Computed values

Ge<sub>2</sub>Ni<sub>2</sub>PdSi (space group P4mm) | MACE-MPA-0 (machine-learned potential) | G<sub>Hill</sub>: 37.34 GPa | VRH-averaged elastic modulus E: 101.3 GPa | elastic stiffness constant C<sub>11</sub>: 160.4 GPa | elastic stiffness constant C<sub>12</sub>: 77.95 GPa | elastic stiffness constant C<sub>13</sub>: 96.76 GPa | elastic stiffness constant C<sub>33</sub>: 217.6 GPa
Ca2Cu4Si3P (space group P4mm), As substituting for P, 1 in 4 | DFT (r2SCAN) | unit cell dimension a: 4.012 Å | cell parameter along the c axis: 9.921 Å | average distance from the dopant site to its 5 nearest neighbors: 2.487 Å | volumetric strain based on volume per atom: 0.832 %
As<sub>2</sub>In<sub>7</sub>Sb<sub>5</sub> (space group P1), substitutional selenium on the arsenic site (Se<sub>As</sub>) (site 2 of 2), site fraction 1/4 | hybrid DFT (HSE06) | computed occupied-unoccupied gap: 0.000 eV
CeFe2Ge2 (space group I4/mmm) | DFT (LDA) | density of states N(E) averaged over approximately E<sub>F</sub> ± 0.4 eV: 1.848 states/eV per atom
Sb<sub>2</sub>ZnZr<sub>6</sub> (space group P-62m), (10-10) face, 13.2 Å slab | hybrid DFT (HSE06) | computed energy gap: 0.00 eV
Hf<sub>3</sub>Mo<sub>2</sub>Pd (space group Cmmm), (010) face, 6.9 Å slab | hybrid DFT (HSE06) | density of states N(E) averaged over approximately E<sub>F</sub> ± 0.2 eV: 0.800 states/eV per atom
PbS2, (010) film, about 10 Å thick, with Mn for the outermost Pb | DFT (PBEsol) (remark: doubtful) | average distance from each atom to its closest neighbor: 2.304 Å | thickness between the outermost atoms: 6.727 Å
O<sub>4</sub>Sr<sub>5</sub> (space group I4/m), (001) face, 10.4 Å slab | hybrid DFT (HSE06) | electron affinity: 1.62 eV
Nb2MoZn (space group P4/mmm), (110) surface, 11.5 Å film | DFT (r2SCAN) | E<sub>surf</sub>: 2.33 J m-2
AtI<sub>7</sub>Pb<sub>4</sub> (space group Cm) | DFT (r2SCAN) (remark: doubtful: it includes the strain energy of another functional's geometry) | ΔE<sub>mix</sub> vs. P63mc PbAt<sub>2</sub> and P63mc PbI<sub>2</sub>: 0.106 meV/atom
Al<sub>3</sub>Fe<sub>2</sub>Si (space group Fd-3m), substitutional platinum on the iron site (Pt<sub>Fe</sub>), site fraction 1/8 | MACE-MPA-0 (machine-learned potential) | substitutional energy: -0.56 eV
CoPS (cobalt phosphosulfide) (space group P2<sub>1</sub>/c) | DFT (PBEsol) | formation energy from the elements: -0.72 eV atom⁻¹